Simulation summary

According to PBE, InAl3O6 (space group R3) (+2.4% biaxial strain in the (0001) plane, other dimensions held) (remark: doubtful) has a hole conductivity effective mass (directional harmonic mean) of 2.857 mₑ.